Computed values

r2SCAN0 gives Pb2GeTeSe2 (C2/m) (remark: doubtful: it includes the strain energy of another functional's geometry) a ΔH_mix relative to Pb₂GeTe₃ (Immm) and Pb₂GeSe₃ (Immm) of 7.627 meV/atom.